Computed values

r2SCAN+rVV10//rev-vdW-DF2 gives H transfer to the surface (SiH₄* → SiH₃* + H*) on the Si-terminated NiSi₂(111) slab with a preadsorbed Ni layer of 15.6 atoms nm⁻² (simulation cell of 1.15 nm² in the surface plane) (remark: not checked against measurements) a reaction energy for separately adsorbed reactants and products of -0.23 eV.
RPBE//rev-vdW-DF2 gives the splitting of AlH₂(CH₃)* into AlH₂* and CH₃* on the Ni₂Al₃(101̄1) surface with aluminum as the outermost layer (remark: this method puts whole depositions too far uphill) a reaction energy for separately adsorbed reactants and products of 0.16 eV.
r2SCAN+rVV10 gives the reaction Hf-O + NH3 → Hf-NH2 + H-O of one molecule with one Hf-O bond in non-crystalline Hf₂Si₂O₅N₂ (mean of representative bonds, n = 3) (remark: this method missed its lab check on reaction energies; a learned potential made the glass; the search is unsure in glasses with a metal; at some sites the attacked bond doesn't fully break) a ΔEr with respect to the isolated gas molecule and the empty glass host (exothermic if < 0) of 1.10 eV.
RPBE//rev-vdW-DF2 predicts that the reaction CH3N(CH)CH3* → CH3N(CH)CH2* + H* on Al/Ru-terminated RuAl(110) (remark: not checked against measurements) has a reaction energy for separately adsorbed reactants and products of -0.20 eV.